Simulation summary

compound; case; method; remark; specific surface energy (mean of both faces, relative to the crystal and free HCl at 0 K) [J m-2]; E_rel w.r.t. monoclinic P21/c bulk and HCl(g) at 0 K [meV per cation]; bulk energy of the parent phase with respect to monoclinic P21/c bulk [meV per cation]; mean HCl uptake energy per molecule, relative to the adsorbate-free film (negative if downhill) [eV]
a free-standing (100) film of 6 cation layers cut from polar orthorhombic (Pca21) ZrO2; polar axis c, with 1 HCl taken up on each face per 26 Å² cell; one-shot HSE06 on r²SCAN+rVV10 orbitals and geometries; not checked against measurements; 0.53; 204.9; 62.4; -1.350